First-principles data

* the reaction Al(CH3)3F* + ZrF3* → Al(CH3)2F* + Zr(CH3)F3* on Al-terminated D023-ZrAl3(110): harmonic transition-state theory on rev-vdW-DF2 (remark: this method missed its lab check on barriers; the saddle is only one stage's, and another may be higher; DFT didn't follow the whole path) log₁₀(k_1/s⁻¹), forward step, per site with θ = 1 for each adsorbed reactant, T = 200 °C 8.9, log₁₀(k_1/s⁻¹), forward step, per site with θ = 1 for each adsorbed reactant, T = 300 °C 9.7, log₁₀(k_1/s⁻¹), forward step, per site with θ = 1 for each adsorbed reactant, T = 400 °C 10.2, common logarithm of the rate constant of the back reaction in s⁻¹ per site, at 300 °C and unit coverages 1.8
* the reaction Ru(tmm)(CO)3* → Ru(tmm)(CO)2* + CO* on Ru(10-15) precovered with 8.9 CO per nm², 1.69 nm² cell, tmm: trimethylenemethane: harmonic transition-state theory on optB88-vdW//rev-vdW-DF2 (remark: the same calculation in rev-vdW-DF2 missed its lab check on clean surfaces' barriers; an adsorbed state may be short-lived; may be too fast, as any rise to the separated fragments isn't counted) lg(k_fwd/s⁻¹) at 200 °C 11.7, lg(k_fwd/s⁻¹) at 300 °C 11.8, lg(k_fwd/s⁻¹) at 400 °C 11.9
* reaction Ru(Me-amd)2(CO)2* → Ru(Me-amd)(CO)2* + Me-amd* on Al-terminated RuAl(100) precovered with 2.5 CH3 per nm², 1.61 nm² cell, Me-amd: N,N'-dimethylacetamidinate: harmonic transition-state theory on optB88-vdW//rev-vdW-DF2 (remark: the same calculation in rev-vdW-DF2 missed its lab check on clean surfaces' barriers; the barrier may be far too high, as the path may not begin at the reactant's lowest pose; DFT didn't follow the whole path; may be too fast, as any rise to the separated fragments isn't counted) lg(k_fwd/s⁻¹) at 200 °C 5.1, lg(k_fwd/s⁻¹) at 300 °C 6.7, lg(k_fwd/s⁻¹) at 400 °C 7.9
* Cl loss from MoOCl3* to give MoOCl2* and Cl* on the Si-terminated (110) facet of Mo3Si already carrying 17.7 Si adatoms per nm², 1.35 nm² cell: harmonic transition-state theory on RPBE//rev-vdW-DF2 (remark: the surface itself rearranges; an adsorbed state may be short-lived; the layer rearranges into a higher form than its reference, and a lower one may exist; the search may have missed a lower arrangement of the layer; only an estimate, as no saddle converged) lg(k_fwd/s⁻¹) at 200 °C 10.5, lg(k_fwd/s⁻¹) at 300 °C 10.8, lg(k_fwd/s⁻¹) at 400 °C 11.1
* dissociation of adsorbed cyclo[C(O)CHCH2CHCHCHCHCH] into cyclo[CCHCH2CHCHCHCHCH]* and O* on Rh(100): harmonic transition-state theory on rev-vdW-DF2 (remark: this method missed its lab check on barriers) lg(k_fwd/s⁻¹) at 200 °C -0.7, lg(k_fwd/s⁻¹) at 300 °C 1.8, lg(k_fwd/s⁻¹) at 400 °C 3.5, common logarithm of the rate constant of the back reaction in s⁻¹ per site, at 300 °C and unit coverages 4.3
* the reaction Si2H6* → SiH3SiH2* + H* on Si-terminated CoSi2(111) precovered with 1.8 PF3 per nm², 1.12 nm² cell: harmonic transition-state theory on r2SCAN+rVV10//rev-vdW-DF2 (remark: the same calculation in rev-vdW-DF2 missed its lab check on clean surfaces' barriers; the barrier may be far too high, as the top wasn't joined to the reactant; no saddle, as the path falls straight to the products) lg(k_fwd/s⁻¹) at 200 °C 10.6, lg(k_fwd/s⁻¹) at 300 °C 10.9, lg(k_fwd/s⁻¹) at 400 °C 11.0
* ligand-dissociation step Co(cyclo[CCHCHCHCH])(CO)2* ⟶ Co(CO)2* + cyclo[CCHCHCHCH]* at the Co(0001) surface: harmonic transition-state theory on RPBE//rev-vdW-DF2 (remark: a ligand is bound by another atom than usual; an adsorbate's ring lies on the surface, and has nearly left its metal) lg(k_fwd/s⁻¹) at 200 °C 3.0, lg(k_fwd/s⁻¹) at 300 °C 4.7, lg(k_fwd/s⁻¹) at 400 °C 5.9
* the reaction MoO2Br2* → MoOBr2* + O* on Mo(110) precovered with 3.6 C2H5 per nm², 1.12 nm² cell: harmonic transition-state theory on RPBE//rev-vdW-DF2 (remark: the layer rearranges into a higher form than its reference, and a lower one may exist; may be too fast, as any rise to the separated fragments isn't counted) lg(k_fwd/s⁻¹) at 200 °C 12.3, lg(k_fwd/s⁻¹) at 300 °C 12.4, lg(k_fwd/s⁻¹) at 400 °C 12.4, log10(reaction probability per collision from the gas) at 300 °C, site blocking by the layer ignored 0.0
* H atom transfer from adsorbed AlH2 to the Al-terminated NiAl(100) surface, leaving AlH*: harmonic transition-state theory on r2SCAN+rVV10//rev-vdW-DF2 (remark: the same calculation in rev-vdW-DF2 missed its lab check on barriers) lg(k_fwd/s⁻¹) at 200 °C 9.1, lg(k_fwd/s⁻¹) at 300 °C 9.7, lg(k_fwd/s⁻¹) at 400 °C 10.2, common logarithm of the rate constant of the back reaction in s⁻¹ per site, at 300 °C and unit coverages 7.3
* detachment of the C(CH2)CHCHCHCH ring from Ir(cyclo[C(CH2)CHCHCHCH])* on Ir(100), with both the ring and Ir remaining adsorbed: harmonic transition-state theory on r2SCAN+rVV10//rev-vdW-DF2 (remark: the same calculation in rev-vdW-DF2 missed its lab check on barriers; an adsorbate's ring lies on the surface, and has nearly left its metal) lg(k_fwd/s⁻¹) at 200 °C -2.7, lg(k_fwd/s⁻¹) at 300 °C 0.1, lg(k_fwd/s⁻¹) at 400 °C 2.1
* the reaction Ta(NH2)I4* + H* → Ta(NH2)I3* + HI* on N-terminated ε-TaN(10-11): harmonic transition-state theory on r2SCAN+rVV10//rev-vdW-DF2 (remark: the same calculation in rev-vdW-DF2 missed its lab check on barriers; the barrier may be far too high, as the path may not begin at the reactant's lowest pose; no saddle, and the path may rise further) log₁₀(k_1/s⁻¹), forward step, per site with θ = 1 for each adsorbed reactant, T = 200 °C -12.4, log₁₀(k_1/s⁻¹), forward step, per site with θ = 1 for each adsorbed reactant, T = 300 °C -8.0, log₁₀(k_1/s⁻¹), forward step, per site with θ = 1 for each adsorbed reactant, T = 400 °C -4.9, common logarithm of the rate constant of the back reaction in s⁻¹ per site, at 300 °C and unit coverages 2.9
* the reaction SiH2I2* → SiH2I* + I* on Si-terminated C54-TiSi2(111) precovered with 8.8 Si per nm², 1.36 nm² cell: harmonic transition-state theory on optB88-vdW//rev-vdW-DF2 (remark: the same calculation in rev-vdW-DF2 missed its lab check on clean surfaces' barriers) lg(k_fwd/s⁻¹) at 200 °C 7.8, lg(k_fwd/s⁻¹) at 300 °C 8.6, lg(k_fwd/s⁻¹) at 400 °C 9.1, common logarithm of the rate constant of the back reaction in s⁻¹ per site, at 300 °C and unit coverages 3.3, log10 of the fraction of gas-phase collisions with the surface that lead to reaction at 300 °C -2.9